When InAlP2 in P-4m2 is calculated with PBEsol+D3(BJ)-ATM+SOC, the lowest optical-branch frequency at the BZ center (negative for an imaginary mode) is 57.71 cm^-1.
When Mg3ZnGe8 in R-3m is calculated with MACE-MPA-0 (machine-learned potential), the lowest optical-branch frequency at the BZ center (negative for an imaginary mode) is 28.08 cm^-1.
We ran PBEsol on CdHg4SeTe4 in R3m ((11-20)-plane biaxial strain: +1.5%) and found that its lowest optical-branch frequency at the BZ center (negative for an imaginary mode) is 17.50 cm^-1.
When ZnZr3Ti2 in P4/mmm is calculated with HSE06, the lowest optical-branch frequency at the BZ center (negative for an imaginary mode) is 89.92 cm^-1.
We ran r²SCAN on MoIr in P-6m2 and found that its lowest optical-branch frequency at the BZ center (negative for an imaginary mode) is 158.9 cm^-1, its ab-plane electron-phonon resistivity at 300 K is 10.48 micro-ohm cm, its 300 K lattice-scattering resistivity along c is 11.17 micro-ohm cm, its λep is 0.524 and its electronic mean free path ℓ at 300 K is 6.263 nm.
We ran PBEsol on V5Mo2 in I4/mmm and found that its lowest optical-branch frequency at the BZ center (negative for an imaginary mode) is 46.90 cm^-1.
When Be4SO3 in Amm2 (ε_biax = +2% in the (001) plane, all other strains zero) is calculated with PBEsol, the lowest optical-branch frequency at the BZ center (negative for an imaginary mode) is 139.8 cm^-1, the mean high-frequency relative permittivity is 3.905 and the static refractive index n(0) averaged over directions is 1.976.
When GaB4N4P in R3m is calculated with PET-MAD-S 1.6 (machine-learned potential), the lowest optical-branch frequency at the BZ center (negative for an imaginary mode) is 135.0 cm^-1.
We ran MACE-MPA-0 (machine-learned potential) on LaPtGe2Si in I4mm and found that its lowest optical-branch frequency at the BZ center (negative for an imaginary mode) is 76.22 cm^-1.
We ran MACE-MPA-0 (machine-learned potential) on YCuAu2 in I4/mmm and found that its lowest optical-branch frequency at the BZ center (negative for an imaginary mode) is 67.73 cm^-1.
When K2RbSc3S6 in Cm is calculated with PBEsol, the lowest optical-branch frequency at the BZ center (negative for an imaginary mode) is 89.53 cm^-1, the mean high-frequency relative permittivity is 5.805 and the static refractive index n(0) averaged over directions is 2.409.
When Ag4SSe in P4mm is calculated with BLYP (remark: doubtful: it relaxed to a cell whose proportions differ from the given one's by over 8%), the lowest optical-branch frequency at the BZ center (negative for an imaginary mode) is 33.37 cm^-1.